Computed values

Within WC, Ta2NbPC2 in No. 6 is found to have an average volume per atom of 13.7 A^3/atom. a (11-20)-oriented ordered InP0.5Sb0.5 surface in No. 160 (8.8 Å film) was studied in SevenNet-l3i5 (machine-learned potential), where its surface energy γ equals 0.34 J m-2. Within DFT-PBEsol, the (100) surface of Sn2ZnO3 in C2/m (13.3 Å film) is found to have an ionization potential (IP) of 4.81 eV. Substitutional Pb on the Al site (Pb_Al) in ScAl2As3 in No. 187 (12.5% Pb) was studied in DFT-PBEsol, where its unit-cell edge length a equals 3.785 Å, its c lattice constant equals 9.407 Å, its ⟨d⟩ from the doped site to its 8 NNs equals 2.887 Å and its relative change in mean atomic volume equals 3.863 %.